Compound	System	Method	Remark	Result
hydroxylated bixbyite In2O3 (111) slab, 3.4 bridging OH per nm², 1.1 OH per nm² replaced by Br	1.78 nm² cell	r²SCAN+rVV10	-	pre-modification mean Bader charge of surface In that becomes bonded to 1 added Br 1.97 e; mean atoms-in-molecules (AIM) Bader charge after the modification for surface In having 1 added Br in its coordination shell 1.91 e; mean d(In–O) of intact back bonds, pre-modification, surface In receiving 1 added Br 2.204 Å; mean d(In–O) of intact back bonds, post-modification, surface In with 1 added Br 2.186 Å
HF/MgO(100) (5.7 molecules nm⁻² adsorbed on the clean surface)	1.41 nm² cell	r²SCAN+rVV10	a rebuilt layer, which a real surface needn't reach	pre-modification mean Bader charge, lifted surface Mg bonded to 2 added F 1.74 e; post-modification mean Bader charge, lifted surface Mg bonded to 2 added F 1.76 e; average pre-modification Mg–O bond distance over the unbroken backbonds of lifted surface Mg coordinated to 2 added F 2.098 Å; average post-modification Mg–O bond distance over the unbroken backbonds of lifted surface Mg coordinated to 2 added F 1.972 Å
rearranged form of amorphous Si3N4 with F and NH, after replacing 3.4 N per nm² by 3 F each	1.16 nm² cell	r²SCAN+rVV10	a rebuilt layer, which a real surface needn't reach; one patch of a glass that a learned potential made	pre-modification mean Bader charge, lifted surface Si bonded to 3 added F 3.19 e; post-modification mean Bader charge, lifted surface Si bonded to 3 added F 3.35 e
Cl-covered Cu(110) at a coverage of 2.8 Cl atoms/nm², starting from the clean surface	0.72 nm² cell	r²SCAN+rVV10	-	pre-modification mean Bader charge of surface Cu that becomes bonded to 1 added Cl 0.00 e; mean atoms-in-molecules (AIM) Bader charge after the modification for surface Cu having 1 added Cl in its coordination shell 0.22 e; dbb(Cu–Cu), mean over intact back bonds, before modification, surface Cu bonded to 1 added Cl 2.474 Å; mean bond distance from surface Cu carrying 1 added Cl to its back-bonded Cu neighbors, intact bonds, after modification 2.516 Å
I-covered Ag(111) at a coverage of 3.5 I atoms/nm², starting from the clean surface	0.86 nm² cell	r²SCAN+rVV10	-	pre-modification mean Bader charge of surface Ag that becomes bonded to 1 added I -0.02 e; mean atoms-in-molecules (AIM) Bader charge after the modification for surface Ag having 1 added I in its coordination shell 0.08 e; dbb(Ag–Ag), mean over intact back bonds, before modification, surface Ag bonded to 1 added I 2.881 Å; mean bond distance from surface Ag carrying 1 added I to its back-bonded Ag neighbors, intact bonds, after modification 2.886 Å
rearranged OH-bearing amorphous InGaZnO4 slab with 5.2 Br atoms per nm² in place of OH	1.16 nm² cell	r²SCAN+rVV10	a rebuilt layer, which a real surface needn't reach; one patch of a glass that a learned potential made	pre-modification mean Bader charge of surface Ga that becomes bonded to 1 added Br 1.94 e; mean atoms-in-molecules (AIM) Bader charge after the modification for surface Ga having 1 added Br in its coordination shell 1.82 e; mean d(Ga–O) of intact back bonds, pre-modification, surface Ga receiving 1 added Br 1.901 Å; mean d(Ga–O) of intact back bonds, post-modification, surface Ga with 1 added Br 1.874 Å
RuAl(110) surface carrying 16.0 adsorbed bromine atoms per nm², with no adsorbates beforehand	1.00 nm² cell	r²SCAN+rVV10	a rebuilt layer, which a real surface needn't reach; r2SCAN+rVV10's magnetism here may be an artefact	pre-modification mean Bader charge, lifted surface Al bonded to 4 added Br 1.72 e; post-modification mean Bader charge, lifted surface Al bonded to 4 added Br 2.36 e
initially clean, siloxane-terminated α-quartz SiO2(0001) with 0.7 O/nm² replaced by F (2 F per O)	1.44 nm² cell	r²SCAN+rVV10	-	pre-modification mean Bader charge of surface Si that becomes bonded to 1 added F 3.35 e; mean atoms-in-molecules (AIM) Bader charge after the modification for surface Si having 1 added F in its coordination shell 3.37 e; mean d(Si–O) of intact back bonds, pre-modification, surface Si receiving 1 added F 1.609 Å; mean d(Si–O) of intact back bonds, post-modification, surface Si with 1 added F 1.605 Å